Calculated properties

LAK on r2SCAN geometries gives a Zn atom (neighbours O at 1.92, 1.94 and 1.97 Å; nearest metal Ga at 3.10 Å; 4.38 Å from the defect) at an O vacancy (charge +1; the missing O was bonded to 3 Ga and 1 Zn; nearest metals Ga at 1.6 Å, Zn at 2.2 Å, Ga at 2.5 Å, Ga at 2.5 Å and Ga at 3.2 Å) in amorphous oxide of Ga and Zn in the atomic ratio 5:1 (remark: a learned potential made the glass; this form is never the stable one in HSE06) a net s spin on the atom (in its PAW sphere) of 0.008 electrons, a net p spin on the atom (in its PAW sphere) of 0.005 electrons and a net d spin on the atom (in its PAW sphere) of 0.001 electrons. HSE06 on r2SCAN geometries predicts that a Ga atom (neighbours O at 1.86, 1.87, 1.88 and 1.92 Å; nearest metal Ga at 2.87 Å; 2.36 Å from the defect) at an O vacancy holding two H (charge +1; as one H on metal and a hydroxyl; the missing O was bonded to 3 Ga; nearest metals Ga at 2.0 Å, Ga at 2.2 Å, Ga at 2.6 Å, Ga at 2.7 Å and Ga at 2.9 Å) in Ga2O3 in the amorphous state (remark: a learned potential made the glass; this form is never the stable one in HSE06) has a net s spin on the atom (in its PAW sphere) of 0.010 electrons, a net p spin on the atom (in its PAW sphere) of 0.011 electrons and a net d spin on the atom (in its PAW sphere) of 0.008 electrons. LAK on r2SCAN geometries predicts that an O atom (neighbours Ga at 1.86 Å (which has 4 O), In at 2.10 Å (5 O), In at 2.11 Å (4 O); 3.51 Å from the defect) at an O vacancy (charge +1; the missing O was bonded to 1 In, 1 Ga and 2 Zn; nearest metals Zn at 1.8 Å, In at 2.0 Å, Zn at 2.3 Å, Ga at 2.5 Å and Zn at 3.2 Å) in a-InGaZnO (In:Ga:Zn = 1:1:2) (remark: a learned potential made the glass; it may ionize in a larger cell; this form is never the stable one in HSE06) has a net s spin on the atom (in its PAW sphere) of 0.007 electrons and a net p spin on the atom (in its PAW sphere) of 0.046 electrons. r2SCAN meta-GGA gives a Ga atom (neighbours O at 1.86, 1.89, 1.90 and 1.95 Å; nearest metal Ga at 2.90 Å; 2.39 Å from the defect) at an O vacancy holding one H (charge 0; as H on metal; the missing O was bonded to 1 In and 3 Ga; nearest metals Ga at 1.8 Å, Ga at 2.0 Å, Ga at 2.4 Å, In at 2.5 Å and Ga at 3.3 Å) in a-InGaZnO (In:Ga:Zn = 1:4:1) (remark: a learned potential made the glass; this form is never the stable one in HSE06) a net s spin on the atom (in its PAW sphere) of 0.017 electrons, a net p spin on the atom (in its PAW sphere) of 0.028 electrons and a net d spin on the atom (in its PAW sphere) of 0.015 electrons. HSE06 on r2SCAN geometries gives a Zn atom (neighbours O at 1.89, 1.92 and 1.92 Å; H at 1.68 Å; nearest metal Ga at 2.82 Å; 1.68 Å from the defect) at an O vacancy holding two H (charge +1; as two H on metals; the missing O was bonded to 2 In and 2 Zn; nearest metals In at 2.0 Å, In at 2.2 Å, Zn at 2.2 Å, Zn at 2.3 Å and Ga at 3.4 Å) in a-InGaZnO4 (low density, 5.24 g/cc) (remark: a learned potential made the glass; this form is never the stable one in HSE06) a net s spin on the atom (in its PAW sphere) of -0.010 electrons, a net p spin on the atom (in its PAW sphere) of 0.020 electrons and a net d spin on the atom (in its PAW sphere) of 0.074 electrons. HSE06 on r2SCAN geometries predicts that a Ga atom (neighbours O at 1.82, 1.84, 1.84 and 1.86 Å; nearest metal Zn at 2.99 Å; 4.49 Å from the defect) at an O vacancy (charge +1; the missing O was bonded to 2 Ga and 2 Zn; nearest metals Zn at 1.6 Å, Ga at 1.8 Å, Ga at 2.3 Å, Zn at 2.4 Å and Ga at 3.4 Å) in a-InGaZnO (In:Ga:Zn = 1:3:2) (remark: a learned potential made the glass; this form is never the stable one in HSE06) has a net s spin on the atom (in its PAW sphere) of 0.002 electrons, a net p spin on the atom (in its PAW sphere) of 0.003 electrons and a net d spin on the atom (in its PAW sphere) of 0.001 electrons. LAK on r2SCAN geometries gives a Ga atom (neighbours O at 1.84, 1.87 and 1.88 Å; nearest metal Zn at 2.80 Å; 2.07 Å from the defect) with the most spin in its sphere at an O vacancy (charge +1; the missing O was bonded to 2 Ga and 1 Zn; nearest metals Zn at 1.9 Å, Ga at 2.1 Å, Ga at 2.3 Å, Ga at 3.5 Å and Zn at 3.8 Å) in amorphous oxide of Ga and Zn in the atomic ratio 2:1 (remark: a learned potential made the glass; this form is never the stable one in HSE06) a net s spin on the atom (in its PAW sphere) of 0.080 electrons, a net p spin on the atom (in its PAW sphere) of 0.099 electrons and a net d spin on the atom (in its PAW sphere) of 0.008 electrons. HSE06 on r2SCAN geometries gives an In atom (neighbours O at 2.05, 2.14, 2.16, 2.16 and 2.26 Å; nearest metal Ga at 2.97 Å; 2.91 Å from the defect) at interstitial H (charge 0; as H on metal; nearest metals Ga at 1.7 Å, Ga at 2.7 Å, In at 2.9 Å, Ga at 3.0 Å and Ga at 3.1 Å) in a-InGaZnO (In:Ga:Zn = 1:2:1) (remark: a learned potential made the glass; this form is never the stable one in HSE06) a net s spin on the atom (in its PAW sphere) of -0.001 electrons, a net p spin on the atom (in its PAW sphere) of -0.001 electrons and a net d spin on the atom (in its PAW sphere) of 0.000 electrons. HSE06 on r2SCAN geometries predicts that an In atom (neighbours O at 2.08, 2.15, 2.16 and 2.18 Å; nearest metal In at 2.99 Å; 2.9 Å from the defect) with the most spin in its sphere at an O vacancy holding one H (charge 0; as H on metal; the missing O was bonded to 4 In; nearest metals In at 1.9 Å, In at 2.3 Å, Zn at 2.6 Å, In at 2.8 Å and In at 2.9 Å) in a-InGaZnO (In:Ga:Zn = 10:1:1) (remark: a learned potential made the glass; it may ionize in a larger cell; this form is never the stable one in HSE06) has a net s spin on the atom (in its PAW sphere) of 0.105 electrons, a net p spin on the atom (in its PAW sphere) of 0.076 electrons and a net d spin on the atom (in its PAW sphere) of 0.011 electrons. r2SCAN meta-GGA gives a Ga atom (neighbours O at 1.84, 1.90, 1.93, 1.93 and 2.18 Å; nearest metal Ga at 2.86 Å; 3.8 Å from the defect) at an O vacancy (charge +1; the missing O was bonded to 1 Ga and 3 Zn; nearest metals Ga at 1.7 Å, Zn at 1.9 Å, Zn at 2.5 Å, Zn at 2.7 Å and Ga at 3.2 Å) in amorphous oxide of Ga and Zn in the atomic ratio 1:5 (remark: a learned potential made the glass; this form is never the stable one in HSE06) a net s spin on the atom (in its PAW sphere) of 0.001 electrons, a net p spin on the atom (in its PAW sphere) of 0.002 electrons and a net d spin on the atom (in its PAW sphere) of 0.001 electrons. r2SCAN meta-GGA gives an O atom (neighbours Ga at 1.92 Å (which has 3 O), Zn at 1.95 Å (4 O), Zn at 2.09 Å (4 O), Zn at 2.11 Å (4 O); 2.79 Å from the defect) at an O vacancy (charge +1; the missing O was bonded to 1 In, 2 Ga and 1 Zn; nearest metals Ga at 1.7 Å, Zn at 2.2 Å, In at 2.6 Å, Ga at 2.8 Å and Ga at 3.1 Å) in amorphous In-Ga-Zn oxide (In:Ga:Zn = 1:3:6) (remark: a learned potential made the glass; this form is never the stable one in HSE06) a net s spin on the atom (in its PAW sphere) of 0.010 electrons and a net p spin on the atom (in its PAW sphere) of 0.056 electrons. HSE06 on r2SCAN geometries predicts that an In atom (neighbours O at 2.03, 2.05, 2.17, 2.21, 2.32 and 2.47 Å; nearest metal In at 3.07 Å; 4.85 Å from the defect) at an O vacancy holding two H (charge +1; as H2; the missing O was bonded to 2 In, 1 Ga and 1 Zn; nearest metals Ga at 2.0 Å, Zn at 2.6 Å, In at 2.8 Å, In at 3.1 Å and In at 3.6 Å) in a-InGaZnO (In:Ga:Zn = 3:2:1) (remark: a learned potential made the glass; it may ionize in a larger cell; this form is never the stable one in HSE06) has a net s spin on the atom (in its PAW sphere) of 0.007 electrons, a net p spin on the atom (in its PAW sphere) of 0.002 electrons and a net d spin on the atom (in its PAW sphere) of 0.000 electrons. HSE06 on r2SCAN geometries predicts that an H atom (neighbours Ga at 1.64 Å (which has 4 O), Ga at 1.83 Å (4 O); nearest O at 2.41 and 2.60 Å) at an O vacancy holding one H (charge 0; as H on metal; the missing O was bonded to 3 Ga; nearest metals Ga at 1.7 Å, Ga at 1.9 Å, Ga at 2.2 Å, In at 3.1 Å and Ga at 3.4 Å) in amorphous In-Ga oxide (In:Ga = 1:5) (remark: a learned potential made the glass; this form is never the stable one in HSE06) has a net s spin on the atom (in its PAW sphere) of 0.003 electrons. HSE06 on r2SCAN geometries gives a Zn atom (neighbours O at 1.89, 1.96, 2.05 and 2.11 Å; H at 1.77 Å; nearest metal In at 3.01 Å; 1.77 Å from the defect) at an O vacancy holding two H (charge +1; as two H on metals; the missing O was bonded to 2 In and 1 Zn; nearest metals Zn at 1.8 Å, In at 2.1 Å, In at 2.2 Å, In at 3.2 Å and In at 3.4 Å) in amorphous oxide of In and Zn in the atomic ratio 1:1 (remark: a learned potential made the glass; the structure isn't a minimum in HSE06; this form is never the stable one in HSE06) a net s spin on the atom (in its PAW sphere) of -0.011 electrons, a net p spin on the atom (in its PAW sphere) of -0.005 electrons and a net d spin on the atom (in its PAW sphere) of 0.079 electrons.